When vacancy-ordered double perovskite cesium hexabromotellurate in Fm-3m is calculated with r²SCAN, the high-frequency dielectric constant ε_∞ (r2SCAN) is 3.96.

When bischofite (MgCl2·6H2O) is calculated with r²SCAN, the high-frequency dielectric constant ε_∞ (r2SCAN) is 2.33.

We ran r²SCAN on tetragonal Ac2SrS4 in I-42d and found that its high-frequency dielectric constant ε_∞ (r2SCAN) is 5.84.

When tetragonal Tl3AlF6 (thallium hexafluoroaluminate) in I4/mmm is calculated with r²SCAN, the high-frequency dielectric constant ε_∞ (r2SCAN) is 3.14.